Crystal & Space group & System & Functional & Remark & Surface energy σ [J m-2] \\
\hline
Nb$_{6}$Mo$_{5}$Ge (niobium molybdenum germanide) & No. 71 & (001) face, 6.8 Å thin film & r²SCAN & - & 2.97 \\
Sc$_{2}$ZrO (scandium zirconium oxide) & No. 194 & (11$\bar{2}$0) face, 7.9 Å thin film & MACE-MPA-0 (machine-learned potential) & - & 1.46 \\
Co-Pt-Cu compound CoPt$_{2}$Cu & No. 139 & (100) face, 5.7 Å thin film & r²SCAN & - & 2.01 \\
Nb-Rh-Pt compound NbRhPt$_{3}$ & No. 63 & (001) face, 5.8 Å thin film & r2SCAN+SOC & doubtful: it includes the strain energy of another functional's geometry & 2.55 \\
Co-Cu-Al compound CoCu$_{2}$Al$_{4}$ & No. 8 & (010) face, 5.5 Å thin film & EAM (force field) & - & 1.43 \\
(110) zinc-blende CdSe surface & - & 8.6 Å thin film & r2SCAN+rVV10 & doubtful: it includes the strain energy of another functional's geometry & 0.45 \\
In-Sn compound InSn & No. 141 & (110) face, 5.1 Å thin film & HSE & doubtful: it includes the strain energy of another functional's geometry & 0.40 \\
Sc-Pt-Sn compound Sc$_{2}$PtSn & No. 11 & (010) face, 4.4 Å thin film & GGA-PBEsol & - & 1.36 \\
(11$\bar{2}$0) Pb$_{3}$Mg$_{2}$S$_{3}$Se$_{2}$ surface & No. 160 & 6.0 Å thin film & r²SCAN & - & 0.57 \\
Y2ZrAs3 & I4/mmm & (110) surface, 11.3 Å film & HSE & doubtful: it includes the strain energy of another functional's geometry & 0.63 \\
V4W5 & C2/m & (010) surface, 8.6 Å film & HSE03 & doubtful: it includes the strain energy of another functional's geometry & 3.31 \\
Ti-Ir-Zn compound Ti$_{5}$Ir$_{6}$Zn & No. 71 & (001) face, 6.2 Å thin film & HSE & doubtful: it includes the strain energy of another functional's geometry & 2.78 \\
TaNbO5 & P21/m & (010) surface, 7.7 Å film & GGA-PBEsol & - & 0.67 \\
Zr-Ti-In compound ZrTi$_{2}$In$_{5}$ & No. 139 & (100) face, 8.5 Å thin film & GGA-PBEsol & - & 1.32 \\
(11$\bar{2}$0) B$_{2}$PSb surface & No. 160 & 10.4 Å thin film & LDA & doubtful: it includes the strain energy of another functional's geometry & 1.40 \\
La$_{2}$ScInO$_{6}$ (lanthanum scandium indium oxide) & No. 14 & (010) face, 5.7 Å thin film & LDA & doubtful: it includes the strain energy of another functional's geometry & 1.32 \\
Sr-Ca-Au compound SrCa$_{2}$Au$_{3}$ & No. 123 & (101) face, 3.4 Å thin film & r2SCAN+SOC & - & 0.87 \\
(11$\bar{2}$0) Sc$_{2}$SbSe surface & No. 187 & 9.8 Å thin film & PET-OMat-S (machine-learned potential) & - & 0.85 \\
RuIrCu & P4/nmm & (001) surface, 10.8 Å film & GGA-PBEsol & - & 3.52 \\
IrNi$_{2}$Sb$_{6}$ (iridium nickel antimonide) & No. 162 & (11$\bar{2}$0) face, 6.6 Å thin film & r²SCAN & - & 1.10 \\
Ca2Pd2Au3 & C2/m & (001) surface, 19.2 Å film & r2SCAN+SOC & doubtful: it includes the strain energy of another functional's geometry & 1.17 \\
(110) Ca$_{2}$Ge$_{3}$O$_{8}$ surface & No. 12 & 5.1 Å thin film & r2SCAN+D3(BJ)-ATM & - & 1.02 \\
(110) Mg$_{3}$BN$_{3}$ surface & No. 123 & 8.7 Å thin film & r²SCAN & - & 0.83 \\
Fe3Co2Ni & P3m1 & (11-20) surface, 4.9 Å film & GGA-PBEsol & not the ground state & 2.76 \\